When NaKRb2Cs8As4 (space group Imm2) is calculated with DFT (PBEsol), the formation energy referenced to the P-6m2 phases of Cs4RbKAs2 and Cs4RbNaAs2 is -0.599 meV per atom.